At the hybrid DFT (HSE06) level, a native C interstitial (C_i) in 3C-SiC (3C polytype, charge +1, spin 1/2, about D2 symmetry) shows a total spin population on the C atoms of 0.84 electrons and a total spin population on the Si atoms of 0.16 electrons. At the HSE06 on r²SCAN geometries level, a Ga atom (neighbours O at 1.78, 1.82, 1.89 and 2.00 Å; nearest metal Ga at 2.75 Å; 2.42 Å from the defect) at an O vacancy (charge +1; the missing O was bonded to 2 Ga and 1 Zn; nearest metals Ga at 1.5 Å, Zn at 2.3 Å, Ga at 2.4 Å, Ga at 3.0 Å and Ga at 3.1 Å) in amorphous Ga-Zn oxide (Ga:Zn = 2:1) (remark: a learned potential made the glass; this form is never the stable one in HSE06) shows a l = 0 component of the spin population in the atom's PAW augmentation sphere of 0.002 electrons, an atomic p spin population (PAW sphere) of 0.011 electrons and a d-orbital spin population in the atom's PAW sphere of 0.008 electrons. According to HSE06 (partly with r²SCAN force constants) + T-matrix and Boltzmann transport, a substitutional Sn impurity (SnGe) in diamond-cubic Ge (charge state 0, 1×10²⁰ defects per cm³) (remark: the same calculation in r2SCAN missed its lab check) has a ⟨τph-def⁻¹⟩ at 0.5 THz (mass difference only) of 0.0043 ns⁻¹, a ⟨τph-def⁻¹⟩ at 1 THz (mass difference only) of 0.085 ns⁻¹, a ⟨τph-def⁻¹⟩ at 1.5 THz (mass difference only) of 0.73 ns⁻¹, a ⟨τph-def⁻¹⟩ at 2 THz (mass difference only) of 7.8 ns⁻¹, a ⟨τph-def⁻¹⟩ at 3 THz (mass difference only) of 8.2 ns⁻¹ and a ⟨τph-def⁻¹⟩ at 4 THz (mass difference only) of 3.4 ns⁻¹. According to HSE06 on r²SCAN geometries, an O atom (bonded to 1 In, 1 Ga and 2 Zn at 1.82 to 2.32 Å) in amorphous In-Ga-Zn oxide (In:Ga:Zn = 5:1:6) (defect-free, quenched sample 1) (remark: such values missed their lab check; a learned potential made the glass) has a nuclear quadrupole coupling constant C_Q of ¹⁷O of -2.33 MHz. At the LDA on r²SCAN+rVV10 geometries level, a free-standing (100) film of 12 cation layers cut from anatase (I41/amd) TiO2 (bare) (remark: not checked against measurements; these methods wrongly put other TiO2 phases below rutile) shows an energy relative to bulk rutile (P42/mnm) of 136.1 meV per cation and an E_rel of the parent bulk (ref. bulk rutile, P42/mnm) of -35.8 meV per cation. According to r²SCAN+rVV10, the antipolar Pbca phase of ZrO2 with 6.25% Ge substitution on the cation sublattice (epitaxially strained to the (111) plane of the polar phase at -1% biaxial strain, in its own lowest-energy orientation, single Zr30Ge2O64 SQS) has an effective number of nearest neighbors of Ge of 5.8, an average bond distance of Ge to its bonded neighbors of 1.945 Å, an effective number of nearest neighbors of Zr of 6.8, an average bond distance of Zr to its bonded neighbors of 2.144 Å, an effective number of nearest neighbors of O of 3.3 and an average bond distance of O to its bonded neighbors of 2.125 Å. At the DFT-PBEsol level, Pt ad-cluster of 6 atoms on Ru(0001) (lowest-energy structure found, unreacted with the surface) (remark: the same calculation in r2SCAN+rVV10 missed its lab check; a larger cell may hold a lower, longer shape) shows a binding energy per atom relative to isolated adatoms (positive = bound) of 0.50 eV, a dissociation energy for loss of one atom as an isolated adatom of 0.99 eV, a ΔE per atom relative to bulk metal of 0.08 eV, an energy to split into supported clusters of 4 and 2 atoms of 1.43 eV and an energy to split into supported clusters of 3 and 3 atoms of 1.14 eV. According to LAK on r²SCAN geometries, a Zn atom (bonded to 4 O; 3.17 Å from the defect) at interstitial H (charge +1; as a hydroxyl; nearest metals Zn at 2.4 Å, Zn at 2.5 Å, Zn at 2.6 Å, Zn at 2.8 Å and Zn at 2.9 Å) in a-InGaZnO (In:Ga:Zn = 1:3:6) (remark: such values missed their lab check; a learned potential made the glass; includes a lasting rearrangement of the glass) has a C_Q (e²qQ/h) of ⁶⁷Zn of 32.3 MHz.